DFT results

m-HfO₂, O vacancy adjacent to substitutional Al on the Hf site (V(O)–Al(Hf)), O site (4 × Hf, 2.14–2.25 Å), q = -1 by r2SCAN (remark: such values missed their lab check, which had only other elements; the frozen core may make Hf's shifts 10 to 20% too large) => Hf 4f EB(defective) − EB(pristine) in the initial-state picture for an atom 2.6 Å from the defect centre -0.54 eV, Hf 4f EB(defective) − EB(pristine) in the initial-state picture for an atom 2.7 Å from the defect centre -0.59 eV, Hf 4f EB(defective) − EB(pristine) in the initial-state picture for an atom 3.0 Å from the defect centre -0.42 eV, Hf 4f EB(defective) − EB(pristine) in the initial-state picture for an atom 3.3 Å from the defect centre -0.30 eV
Mo(NH)(OH)Cl_ads → Mo(NH)Cl_ads + OH_ads on Mo₂N(001) (β phase, Mo/N surface termination) by optB88-vdW//rev-vdW-DF2 (remark: this method puts whole depositions too far uphill) => reaction energy relative to isolated adsorbed species, without coadsorbate interactions 0.21 eV
amorphous In-Ga-Zn oxide (In:Ga:Zn = 1:1:2), In atom (bonded to 6 O; 3.98 Å from the defect) at an O vacancy holding two H (charge +2; as one H on metal and a hydroxyl; the missing O was bonded to 1 In and 3 Zn; nearest metals Zn at 2.0 Å, Zn at 2.0 Å, In at 2.1 Å, Zn at 2.4 Å and Zn at 3.6 Å) by r2SCAN (remark: not checked against measurements; a learned potential made the glass; without the cell's charged background, about 0.2 eV higher per unit of positive charge; with the core hole its sign may differ) => initial-state chemical shift of the In 1s binding energy from its mean in the defect-free film 0.04 eV, initial-state contribution to the In 1s binding energy shift, referenced to the same atom with no defect present 0.04 eV
interstitial O in amorphous In-Ga oxide (In:Ga = 1:1), at a site where it rests at charge 0 as a peroxide ion, with O bonded to Ga at 1.90 Å, In at 2.43 Å, and O bonded to In at 2.12 Å, In at 2.14 Å by HSE06 (relaxed in HSE06) (remark: a learned potential made the glass; not checked against measurements, and a related check on crystals missed; the RPA puts such levels lower in energy; one site in one model) => transition level (0/-2) below Ec 0.76 eV
brookite TiO2 with 5 Sn for Ti in 8 formula units, one quasi-random cell, stress-free, space group P1 by r2SCAN+rVV10 (remark: not checked against measurements; the brookite cell's phonons weren't tested) => average Sn bond length 2.052 Å, effective coordination number (ECN) of tin 6, average Ti bond length 1.964 Å, effective coordination number (ECN) of titanium 5.9
bare Ru(0001), ordered monolayer of the thiol C8H18S (R-SH → RS* + ½ H2, R = octyl), 5.29 molecules per nm², 1 per cell by BEEF-vdW on rev-vdW-DF2 geometries (remark: this kind of calculation missed its lab check; such changes were mostly too negative) => work function change upon coating -2.26 eV
elementary step Ti(NH₃)I₄* → Ti(NH₃)I₃* + I* at the N/Ti-terminated (100) surface of TiN by harmonic transition-state theory on r2SCAN+rVV10//rev-vdW-DF2 (remark: the same calculation in rev-vdW-DF2 missed its lab check on barriers) => log10 k_fwd (s⁻¹) at 200 °C 7.0, log10 k_fwd (s⁻¹) at 300 °C 7.9, log10 k_fwd (s⁻¹) at 400 °C 8.6, log₁₀(k_−1/s⁻¹), reverse step, per site with θ = 1 for each reacting adsorbate, T = 300 °C 9.4
tausonite (SrTiO₃), C interstitial defect (Cᵢ) by r2SCAN (remark: the perfect host is probably unstable at 0 K; the spin is unsure; a lower state may be missing; this charge state isn't settled) => μ_C in the PAW sphere at defect charge state q = -1 0.32 μB
elementary step CH₃N(CH)CH₂* → CH₃N(CH)CH* + H* at the Al/Ir-terminated (110) surface of IrAl by r2SCAN+rVV10//rev-vdW-DF2 (remark: not checked against measurements) => reaction energy relative to isolated adsorbed species, without coadsorbate interactions -0.33 eV
clean CoSi₂(111) with the surface stacking sequence Si/Co/Si, surface Si atom (bonded to Co and Si, and to 2 O of the adsorbate; 0.4 Å above the adsorbate-free surface's top heavy atom) beside reacted O3 (split into 2 × O (on Si) and O (on Co and Si)), coverage 0.91 × 10¹⁴ cm⁻² by r2SCAN on r2SCAN+rVV10 geometries (remark: other products may be lower) => atoms-in-molecules (AIM) charge on Si in the ground state 1.78 e, final-state Bader charge of Si, including the core-hole charge 1.35 e
D019 ZrNi3 (space group P63/mmc), r2SCAN structure by LAK + Boltzmann transport with a constant mean free path (remark: not checked against measurements) => orbital magnetoresistance with the field perpendicular to the current (three-axis average, field × mean free path = 100 T nm) 1.8 %, orbital magnetoresistance with the field perpendicular to the current (three-axis average, field × mean free path = 1000 T nm) 57 %, longitudinal orbital magnetoresistance Δρ/ρ at Bℓ = 100 T nm, averaged over three axes 0.60 %, longitudinal orbital magnetoresistance Δρ/ρ at Bℓ = 1000 T nm, averaged over three axes 13 %
decomposition of surface-bound CH₃CH to surface-bound CH₃ and CH on silicon-terminated Mo₃Si(110) by rev-vdW-DF2 (remark: this method missed its lab check) => energy barrier for the surface reaction from the adsorbed initial state 1.32 eV